DFT results

DFT-HSE06 predicts that the (F_O + In_Hf) complex in m-hafnium dioxide (in its lowest form at each charge) (remark: the supercell may bias an open shell's anisotropy; not checked against measurements) has a change in formation energy at a hydrostatic volume change of -1.5% (charge +1, Fermi level at the valence band top) of 60 meV, a change in formation energy at a hydrostatic volume change of +1.5% (charge +1, Fermi level at the valence band top) of -80 meV, a change in formation energy at -2% biaxial strain in the (001) plane (charge +1, Fermi level at the valence band top) of 30 meV, a change in formation energy at +2% biaxial strain in the (001) plane (charge +1, Fermi level at the valence band top) of -113 meV, a change in formation energy at -1% strain under uniaxial stress along [100] (charge +1, Fermi level at the valence band top) of 4 meV and a change in formation energy at +1% strain under uniaxial stress along [100] (charge +1, Fermi level at the valence band top) of -12 meV.